Computed values

Q: What does LAK on r²SCAN geometries give for an O atom (bonded to 1 In, 2 Ga and 1 Zn; 3.61 Å from the defect) at an O vacancy (charge 0; the missing O was bonded to 2 Ga and 1 Zn; nearest metals Ga at 1.5 Å, Ga at 1.6 Å, Zn at 2.7 Å, Ga at 3.0 Å and Ga at 3.5 Å) in amorphous InGaZnO_x (In/Ga/Zn molar ratio 1/4/1) (remark: such values missed their lab check; a learned potential made the glass)?
A: The electric quadrupole coupling constant C_Q of the O-17 nucleus is 4.50 MHz.

Q: What does r²SCAN give for an O atom (bonded to 1 In, 1 Ga and 1 Zn at 1.87 to 2.14 Å) in amorphous In-Ga-Zn oxide (In:Ga:Zn = 2:3:1) (defect-free, quenched sample 8) (remark: such values missed their lab check; a learned potential made the glass)?
A: The electric quadrupole coupling constant C_Q of the O-17 nucleus is 3.23 MHz and the electric field gradient asymmetry parameter is 0.87.

Task: estimate the HSE06 on r²SCAN geometries result for an O atom (bonded to 2 Ga and 2 Zn at 1.86 to 2.30 Å) in a-Ga-Zn-O (cation ratio Ga:Zn = 1:5) (pristine structure from quench run 7) (remark: such values missed their lab check; a learned potential made the glass).
Answer: electric quadrupole coupling constant C_Q of the O-17 nucleus -3.63 MHz

Task: estimate the HSE06 on r²SCAN geometries result for an O atom (bonded to 1 In and 3 Zn; 2.53 Å from the defect) at interstitial H (charge -1; as H on metal; nearest metals Zn at 1.6 Å, Zn at 1.8 Å, Zn at 2.5 Å, In at 2.9 Å and Zn at 3.3 Å) in amorphous In-Zn oxide (In:Zn = 1:2) (remark: such values missed their lab check; a learned potential made the glass; usually not the lowest form at this charge).
Answer: electric quadrupole coupling constant C_Q of the O-17 nucleus -1.81 MHz

Q: What does LAK on r²SCAN geometries give for an O atom (bonded to 2 Ga and 1 Zn; to 2 Ga and 2 Zn without the defect; 3.04 Å from the defect) at an O vacancy (charge +2; the missing O was bonded to 2 Ga and 1 Zn; nearest metals Zn at 2.5 Å, Ga at 2.9 Å, Ga at 2.9 Å, Zn at 2.9 Å and Ga at 3.1 Å) in a-Ga-Zn-O (cation ratio Ga:Zn = 1:1) (remark: such values missed their lab check; a learned potential made the glass; includes a lasting rearrangement of the glass)?
A: The electric quadrupole coupling constant C_Q of the O-17 nucleus is 5.04 MHz.

Task: estimate the HSE06 on r²SCAN geometries result for an O atom (bonded to 4 Ga; 2.79 Å from the defect) at an O vacancy (charge 0; the missing O was bonded to 3 Ga; nearest metals Ga at 1.5 Å, Ga at 1.5 Å, Ga at 2.4 Å, Ga at 2.9 Å and Ga at 3.3 Å) in a-Ga-Zn-O (cation ratio Ga:Zn = 5:1) (remark: such values missed their lab check; a learned potential made the glass).
Answer: electric quadrupole coupling constant C_Q of the O-17 nucleus -2.46 MHz

Task: estimate the r²SCAN result for an O atom (bonded to 1 In, 2 Ga and 1 Zn; 2.51 Å from the defect) at an O vacancy (charge +2; the missing O was bonded to 2 In and 2 Ga; nearest metals In at 2.2 Å, Ga at 2.3 Å, Ga at 2.4 Å, In at 2.7 Å and Ga at 3.3 Å) in glassy InGaZnO$_{4}$ (remark: such values missed their lab check; a learned potential made the glass).
Answer: electric quadrupole coupling constant C_Q of the O-17 nucleus -3.57 MHz and electric field gradient asymmetry parameter 0.76

Q: What does LAK on r²SCAN geometries give for an O atom (bonded to 1 In and 2 Ga; 3.04 Å from the defect) at interstitial H (charge -1; as H on metal; nearest metals In at 1.9 Å, In at 1.9 Å, Ga at 2.3 Å, In at 3.2 Å and Ga at 3.3 Å) in amorphous In-Ga oxide (In:Ga = 2:1) (remark: such values missed their lab check; a learned potential made the glass; usually not the lowest form at this charge)?
A: The electric quadrupole coupling constant C_Q of the O-17 nucleus is 3.14 MHz.

Task: estimate the LAK on r²SCAN geometries result for an O atom (bonded to 3 In and 1 Zn; 3.04 Å from the defect) at an O vacancy holding one H (charge +1; as H on metal; the missing O was bonded to 2 In, 1 Ga and 1 Zn; nearest metals Ga at 1.7 Å, In at 2.2 Å, In at 2.5 Å, Zn at 2.5 Å and Ga at 3.2 Å) in amorphous InGaZnO_x (In/Ga/Zn molar ratio 2/1/3) (remark: such values missed their lab check; a learned potential made the glass).
Answer: electric quadrupole coupling constant C_Q of the O-17 nucleus 2.57 MHz

Task: estimate the LAK on r²SCAN geometries result for an O atom (bonded to 3 In and 2 Zn; 2.85 Å from the defect) at interstitial H (charge -1; as H on metal; nearest metals In at 1.8 Å, In at 1.9 Å, Zn at 2.2 Å, Zn at 3.5 Å and In at 3.5 Å) in amorphous In-Zn oxide (In:Zn = 5:1) (remark: such values missed their lab check; a learned potential made the glass; usually not the lowest form at this charge).
Answer: electric quadrupole coupling constant C_Q of the O-17 nucleus 1.30 MHz

Task: estimate the HSE06 on r²SCAN geometries result for an O atom (bonded to 2 Ga and 1 Zn at 1.82 to 2.18 Å) in amorphous In-Ga-Zn oxide (In:Ga:Zn = 3:2:1) (defect-free, quenched sample 5) (remark: such values missed their lab check; a learned potential made the glass).
Answer: electric quadrupole coupling constant C_Q of the O-17 nucleus 4.96 MHz

Task: estimate the r²SCAN result for an O atom (bonded to 2 In and 1 Ga at 1.77 to 2.11 Å) in amorphous In-Ga oxide (In:Ga = 1:2) (defect-free, quenched sample 7) (remark: such values missed their lab check; a learned potential made the glass; the sign means little, as η is near 1).
Answer: electric quadrupole coupling constant C_Q of the O-17 nucleus -4.23 MHz and electric field gradient asymmetry parameter 0.99